Calculated properties

single Co adatom on Mo(110) with Pb in a quarter of its top layer; r²SCAN+rVV10 (remark: this method missed its lab check on metal adatoms; the added element's arrangement is assumed; one such structure, met by chance); adsorption energy from the free atom, once it has entered or rearranged the surface -4.991 eV
(101) surface of α-cristobalite SiO2 with a single-silanol density of 4.9 nm⁻², Br atom (bonded to Ta; Br-Ta 2.48 Å; one of 4 alike) of intact adsorbed TaBr5, coverage 0.61 per nm²; HSE06 ΔSCF on r²SCAN+rVV10 geometries (remark: not checked against measurements); core-level Br 3d5/2 binding-energy shift (relative to Br bonded to Ta in gaseous TaBr5, a mean over 5 such atoms) -1.30 eV
adsorbed SiH3CH3 on the silicon-terminated (111) surface of C54-phase TiSi2 already bearing 10.3 chlorine adatoms per square nanometer, 1.36 nm² cell; optB88-vdW//rev-vdW-DF2 (remark: the same calculation in rev-vdW-DF2 missed its lab check on clean surfaces; the surface itself rearranges; the layer rearranges into a lower form than its reference; may include a further rebuilding of the surface); adsorption energy (negative if bound) -0.36 eV
the gas-phase dissociative electron attachment e⁻ + AlCl3(NMe3) → AlCl2(NMe3)⁻ + Cl; CCSD(T)//ωB97X-D3(BJ) (remark: not checked against measurements); thermochemical threshold energy at 0 K 4.19 eV
amorphous In2O3 (a-In2O3), In atom (bonded to 5 O; 3.37 Å from the defect) at an O vacancy (charge +2; the missing O was bonded to 3 In; nearest metals In at 2.3 Å, In at 2.4 Å, In at 3.3 Å, In at 3.4 Å and In at 4.0 Å); LAK on r²SCAN geometries (remark: such values missed their lab check, which had only other elements; a learned potential made the glass; includes a lasting rearrangement of the glass); quadrupole coupling C_Q of ¹¹⁵In 183 MHz
monoclinic Hf0.5Zr0.5O2, space group P21/c, doped with strontium (3.12% of cation sites) and containing 1.56% compensating oxygen vacancies, clamped to the polar phase's (001) plane at -2% biaxial strain, in its own lowest orientation, one quasi-random Zr16Hf15SrO63 cell; r2SCAN (remark: not checked against measurements); energy relative to the polar Pca21 film -30.3 meV per formula unit
grain-boundary diffusion of Ti along the (20-21)[1-210] symmetric tilt boundary of hcp Ru; r2SCAN (remark: this method missed its lab check); segregation energy from its most stable site in bulk Ru (negative if bound) -0.49 eV
O vacancy near the interface of Hf0.5Zr0.5O2 on SiO2 on Si(001), 2.6 Å into the amorphous SiO2 from interface 4, the lower (001) face of Si against SiO2, at a site bonded to 2 Si; HSE06 (remark: one site in one model; this method missed its lab check); isotropic Si-29 hyperfine coupling of the atom with the most spin (charge state +1) -1268.1 MHz
θ-Al2O3, (N_O + N_O) complex, charge -1, spin 1/2, on the O site with 3 Al at a mean 1.79 Å and the O site with 3 Al at a mean 1.79 Å, about C2h symmetry, nucleus: Al with 1 N at 1.85 Å and 5 O at 1.90 to 2.05 Å, 1.85 Å from the atom with the most spin, mean of 2 alike; HSE06 (remark: this charge is never the stable one); quadrupole coupling eQVzz/h of ²⁷Al -11.4 MHz; field-gradient asymmetry η 0.38; net spin on the atom (in its Voronoi cell) 0.001 electrons; net s spin on the atom (in its PAW sphere) -0.002 electrons; net p spin on the atom (in its PAW sphere) -0.001 electrons; net d spin on the atom (in its PAW sphere) 0.001 electrons
amorphous In-Ga-Zn oxide (In:Ga:Zn = 1:4:1), O atom (neighbours Ga at 1.90 Å (which has 4 O), Ga at 1.93 Å (5 O), Ga at 2.01 Å (5 O), Zn at 2.05 Å (4 O); 2.34 Å from the defect) at an O vacancy (charge 0; the missing O was bonded to 1 In, 1 Ga and 2 Zn; nearest metals Zn at 1.7 Å, In at 1.7 Å, Zn at 1.8 Å, Ga at 2.4 Å and Ga at 3.6 Å); LAK on r²SCAN geometries (remark: such values missed their lab check; a learned potential made the glass); quadrupole coupling C_Q of ¹⁷O 0.85 MHz; field-gradient asymmetry η 0.63
Cu2Al3 in P-3m1; RPBE on rescaled r²SCAN geometries (remark: not checked against measurements); bulk ballistic conductance per area at 300 K (along [10-10]) 0.618 ×10¹⁵ S/m²
V_O+H complex in a-GaZnO with Ga:Zn = 5:1, mean over sites; HISS (remark: a learned potential made the glass; not checked against measurements; at some sites another trap is over 1 eV lower); transition level below conduction band (+1/-1, after any downhill hop at each charge) 0.17 eV
amorphous In-Ga-Zn oxide (In:Ga:Zn = 1:3:6), Zn atom (neighbours O at 1.95, 1.97, 2.00 and 2.12 Å; nearest metal Zn at 2.82 Å; 4.72 Å from the defect) at an O vacancy holding one H (charge 0; as H on metal; the missing O was bonded to 1 In, 2 Ga and 1 Zn; nearest metals Zn at 1.7 Å, Ga at 1.9 Å, Ga at 2.3 Å, In at 2.7 Å and Ga at 3.2 Å); r2SCAN (remark: a learned potential made the glass; it may ionize in a larger cell; this form is never the stable one in HSE06); net s spin on the atom (in its PAW sphere) 0.008 electrons; net p spin on the atom (in its PAW sphere) 0.011 electrons; net d spin on the atom (in its PAW sphere) 0.015 electrons
clean m-HfO2(001), Cl atom (bonded to Ta; Cl-Ta 2.33 Å) of intact adsorbed TaCl5, coverage 0.95 per nm²; HSE06 ΔSCF on r²SCAN+rVV10 geometries (remark: its lab check passed, but had no case like this; the surface is metastable, as it has a lower form; at best metastable, as a reacted form is lower); core-level Cl 2p3/2 binding energy (from the vacuum level of the adsorbate-free surface, calibrated to one measured line) 204.94 eV
amorphous In-Zn-O with In:Zn = 5:1, hydroxyl's H at interstitial H (charge +1); HSE06 on r²SCAN geometries (remark: such values missed their lab check, which had only other elements; a learned potential made the glass; some sites include a lasting rearrangement of the glass); size of the quadrupole coupling C_Q of ²H (mean over 28 sites) 0.230 MHz; size of the quadrupole coupling C_Q of ²H (lowest of 28 sites) 0.138 MHz; size of the quadrupole coupling C_Q of ²H (highest of 28 sites) 0.309 MHz; scatter (1σ) of the size of the quadrupole coupling C_Q of ²H (over 28 sites) 0.048 MHz; size of the quadrupole coupling C_Q of ²H (mean over the 6 sites where its O is bonded to 2 In and 1 Zn) 0.240 MHz; size of the quadrupole coupling C_Q of ²H (mean over the 17 sites where its O is bonded to 3 In) 0.224 MHz
3C-SiC in F-43m, interstitial Mn, charge +1, no free-carrier scattering; PBEsol (partly with r²SCAN force constants) + T-matrix and Boltzmann transport (remark: the same calculation in r2SCAN missed its lab check on dopants that give free carriers; the defect's scattering is probably a little low; may not be converged in the phonon mesh); lattice thermal conductivity at 300 K (1e17 defects/cm³) 482 W/(m K); lattice thermal conductivity at 300 K (1e18 defects/cm³) 475 W/(m K); lattice thermal conductivity at 300 K (1e19 defects/cm³) 419 W/(m K); lattice thermal conductivity at 300 K (1e20 defects/cm³) 242 W/(m K); lattice thermal conductivity at 300 K (1e21 defects/cm³) 93.5 W/(m K)
wurtzite AlN in P63mc, (Ge_Al + Ge_Al) complex, charge +1, spin 1/2, about Cs symmetry, nucleus: N with 3 Al at 1.90 to 1.91 Å and 1 Ge at 1.94 Å, 1.94 Å from the atom with the most spin, mean of 2 alike; r²SCAN on HSE06 geometries (remark: this charge is never the stable one; in a test radical the isotropic part was over 25% off the all-electron value); isotropic ¹⁴N hyperfine coupling a 38.3 MHz; axial ¹⁴N hyperfine coupling b (A∥ = a + 2b) 2.96 MHz
diamond cubic Si, (Au_Si + S_Si) complex, charge 0, spin 1/2, about Cs symmetry, nucleus: Si with 4 Si at 2.36 to 2.37 Å, 3.8 Å from the atom with the most spin, mean of 2 alike; PBEsol on HSE06 geometries (remark: the isotropic part lacks core polarization); isotropic ²⁹Si hyperfine coupling a -19.7 MHz; axial ²⁹Si hyperfine coupling b (A∥ = a + 2b) -3.32 MHz
amorphous SiOCN with 11% H (modelled as Si40O40N18C10H14), reaction Si-N + H2S → Si-SH + H-N of one molecule with one Si-N bond, at one 1.72 Å bond picked for a low transition state, with the attacked Si bonded to 1 O and 3 N, and the leaving N to 1 H and 2 Si at angles of 116° and 116° to the bond; transition-state theory on r²SCAN+rVV10 (remark: not checked against measurements; the glass is a bond-switching model; the attacked bond doesn't fully break; no tunnelling or back reaction); log10 of the prefactor in s⁻¹ (including the zero-point term, 25 °C) 10.4; log10 of the rate constant in s⁻¹ (once the molecule is beside the bond, 400 °C) 5.7; log10 of the rate per bond in s⁻¹ (in equilibrium with the gas at 1 bar, 400 °C) 2.7; log10 of the prefactor in s⁻¹ (including the zero-point term, 400 °C) 10.8; log10 of the rate constant in s⁻¹ (once the molecule is beside the bond, 900 °C) 8.0; log10 of the rate per bond in s⁻¹ (in equilibrium with the gas at 1 bar, 900 °C) 3.7
the gas-phase reaction Hf(CH3)2Cp2 + Si(NH2)4 → Hf(CH3)2(NH2)Cp + Si(NH2)3(cyclo[CHCHCHCHCH]), second reactant: a molecular model of an amino group; surface modeled: silicon nitride; transition-state theory with Eckart tunneling on PBE0-D3(BJ)//ωB97X-D3(BJ) (remark: not checked against measurements; another of the model's groups binds in the highest saddle, which may lie too low; a lower saddle may exist); log10 of the rate constant in cm³ molecule⁻¹ s⁻¹ (100 °C, high-pressure limit) -34.5; log10 of the rate constant in cm³ molecule⁻¹ s⁻¹ (200 °C, high-pressure limit) -30.7; log10 of the rate constant in cm³ molecule⁻¹ s⁻¹ (300 °C, high-pressure limit) -28.2; log10 of the rate constant in cm³ molecule⁻¹ s⁻¹ (400 °C, high-pressure limit) -26.4
uncharged aqueous species [WO(C3H2O4)(OH)(H2O)2], octahedral, doublet, ligand bound by 2 carboxyl O; ligand, in any protonation state: malonate; B3LYP-D4/C-PCM with 12 explicit outer waters; mean bond length from W to the ligand's carboxyl O 2.056 Å; mean bond length from W to oxo 1.726 Å; mean bond length from W to hydroxide 1.944 Å; mean bond length from W to water 2.170 Å; number of hydrogen bonds donated to the outer waters 5; number of hydrogen bonds accepted from the outer waters 5
reaction Ta((CH3)3CN)(N(CH3)2)2(NH2)* → Ta((CH3)3CN)(N(CH3)2)2(NH)* + H* on N-terminated ε-TaN(10-11); optB88-vdW//rev-vdW-DF2 (remark: this method puts whole depositions too far uphill); reaction energy (each species adsorbed separately) -0.61 eV
HBr-mediated Al–N bond scission in the AlN model cluster AlCl2(H2O)-NH2 in water, 3 further explicit waters, etchant at 1 mol/L, its parts already together, a path on which the metal first binds the new group; ωB97M-V/C-PCM//B3LYP-D4 (remark: this method missed its lab check; includes the metal's uptake of water; the metal may hold too few waters); Gibbs energy of the reactant complex relative to the separated reactants (25 °C) -53.9 kJ/mol; Gibbs energy of the first transition state relative to the separated reactants (Al-Br forms, 25 °C) -18.2 kJ/mol; Gibbs energy of the intermediate relative to the separated reactants (with the bond whole and a new group other than water on the metal, 25 °C) -26.5 kJ/mol; Gibbs energy of the second transition state relative to the separated reactants (Al-N breaks and H transfer, 25 °C) 39.8 kJ/mol; Gibbs energy of the product complex relative to the separated reactants (25 °C) -17.7 kJ/mol
CHCHC adsorbed on the Rh (100) facet; rev-vdW-DF2; net Bader charge on the adsorbate -0.46 e; work function change on adsorption (one adsorbate per 1.16 nm²) -0.35 eV; highest harmonic wavenumber of the adsorbate 3028 cm-1